tetragonal Ca₂PdIn (space group P4/mmm, tetragonal) by rev-vdW-DF2 => density of states within about 0.2 eV of the Fermi energy 0.483 states/eV per atom
trigonal BaMgAsH (space group P3m1, trigonal), cell parameters taken from BaMgSbH by DFT-LDA => calculated energy band gap 1.24 eV
trigonal TiSnTaSe₆ (space group P3m1, trigonal), +1% (10-10) biaxial strain by vdW-DF-C09 => density of states within about 0.2 eV of the Fermi energy 0.338 states/eV per atom
tetragonal Sr₂SbH (space group P4/nmm, tetragonal) by DFT-LDA => hole conductivity effective mass (directional harmonic mean) 0.511 m₀
rhombohedral ordered BeZnSe₁.₅Te₀.₅ (space group R3m, rhombohedral) by PBEsol+D3(BJ)+U => V/N 20.1 Å^3/atom
SrSn2Te3 (space group P-3m1) by DFT (PBEsol) => enthalpy of formation -0.73 eV/atom
hexagonal CdSnSSe (space group P-6m2, hexagonal) by DFT (PBEsol) => V/N 23.3 Å^3/atom
rhombohedral ordered Cd₀.₄Zn₀.₆S₀.₄Te₀.₆ (space group R3m, rhombohedral), +0.8% (0001) biaxial strain by PET-OMat-S+D3(BJ) (machine-learned potential) => V/N 27.2 Å^3/atom
monoclinic Ag₆AsPS₈ (space group Pm, monoclinic) by DD-RSH-CAM => calculated energy band gap 2.24 eV
hexagonal BaIn₂ (space group P6/mmm, hexagonal) by DFT (PBEsol) => calculated energy band gap 0.00 eV
cubic PtAlSi (space group F-43m, cubic) by OFR2 => V/N 16.2 Å^3/atom
trigonal PbCdSTe (space group P3m1, trigonal) by vdW-DF3-opt2 => enthalpy of formation -0.36 eV/atom
ZnAsSe2S (space group P-1) by DD-RSH-CAM => calculated minimum direct band gap 2.231 eV
RbAu3S2 (space group P-3m1), on the lattice of RbAu3Se2 by HSE06 hybrid DFT (remark: doubtful: two programs disagree under PBEsol) => average distance from the S site to its 3 nearest neighbors 2.326 angstrom
Li2SrPbP2 (space group P-3m1) by TASK => hole conductivity effective mass (directional harmonic mean) 0.269 m₀, median ħω of optical transitions 3.523 eV
monoclinic La₂Ag₃Zn (space group Cm, monoclinic) by DFT (PBEsol) => enthalpy of formation -0.31 eV/atom
tetragonal W₂Ag₂CuAl₃ (space group P4mm, tetragonal) by HSE06 hybrid DFT => calculated energy band gap 0.00 eV
rhombohedral FrPtF₆ (space group R-3m, rhombohedral), +2% (0001) biaxial strain by r2SCAN meta-GGA (remark: without LO-TO splitting) => highest-frequency Γ mode without LO–TO splitting 627 1/cm
monoclinic ordered Hg₀.₂₅Zn₀.₇₅S₀.₅Se₀.₅ (space group Pm, monoclinic), ε_[100] = +2%, uniaxial by Stillinger-Weber (force field) => ΔE vs. the undeformed cell 2.677 meV per atom, axial stress under uniaxial loading (tensile positive) 1.927 GPa
orthorhombic SrPbTi₂O₆ (space group Pmm2, orthorhombic) by N12 (remark: doubtful) => average electron effective mass 0.75 m₀
triclinic In₃Ga₃SeS₂Te₃ (space group P1, triclinic) by rVV10 => frequency of the lowest Γ-point optical mode (negative values denote imaginary frequencies) 42.74 1/cm
ScCuMnGe2 (space group I-4m2) by r2SCAN meta-GGA => S-wave velocity of the polycrystalline material 2.648 km/s, ΘD (elastic) 347.8 K
YZr2NbO8 (space group I-4) by DFT (PBEsol) => V/N 11.5 Å^3/atom
tetragonal TiMo₅ (space group P4/mmm, tetragonal) by DFT (PBEsol) (remark: doubtful: the average over energy may be far from the value at the Fermi level itself, and can even change the other way) => density of states within about 0.2 eV of the Fermi energy 0.542 states/eV per atom
rhombohedral ordered AlP₀.₂₅As₀.₇₅ (space group R3m, rhombohedral), -1% (0001) biaxial strain by HSE06 hybrid DFT => calculated energy band gap 1.99 eV
monoclinic CoAg₄Sn (space group C2/m, monoclinic) by DFT-LDA => total magnetic moment per atom 0.23 μB per atom
Hg2CdSTe2 (space group Cm) by PET-MAD-S 1.6 (machine-learned potential) (remark: without LO-TO splitting) => highest-frequency Γ mode without LO–TO splitting 253 1/cm
rhombohedral S, at 0.5 gigapascals by HSE06+BSE => electron–hole binding energy of the lowest direct excitonic state 0.821 eV
tetragonal NiPdAu₂In₈ (space group I4/mmm, tetragonal), cell parameters taken from NiPdAu₂Sn₈ by DFT (PBEsol) => frequency of the lowest Γ-point optical mode (negative values denote imaginary frequencies) 56.44 1/cm
rhombohedral ordered Mg₀.₅Hg₀.₅S (space group R-3m, rhombohedral), at 2 gigapascals by HSE06 hybrid DFT => V/N 23.3 Å^3/atom
RbNa2H3 (space group Immm), -0.75% uniaxial strain along [001] by r2SCAN meta-GGA => V/N 18.3 Å^3/atom
tetragonal MnFeAgAl₃ (space group I4/mmm, tetragonal) by HSE06 hybrid DFT => total magnetic moment per atom 0.95 μB per atom